Crystal	Symmetry	Case	Theory	Result
FeNi2S4	C2/m, no. 12	-	WC	D(E) averaged from about 0.2 eV below to about 0.2 eV above E_F 0.691 states/eV per atom; spin polarization near E_F -19.73 %; maximum atom-resolved spin moment 2.621 μB
TiAg3	P63/mmc, no. 194	biaxially strained by +1% in the (0001) plane	EAM (force field)	E_strained − E_unstrained 1.992 meV per atom; average in-plane normal stress (+ tensile, − compressive) 1.774 GPa
LaRh2AsP	I4mm, no. 107	-	MS1	E_form -1.0 eV atom⁻¹
ZrCoNiZn	F-43m, no. 216	-	PET-OMat-S (machine-learned potential)	lowest Γ-point phonon frequency excluding acoustic modes (imaginary reported as negative) 155.3 cm-1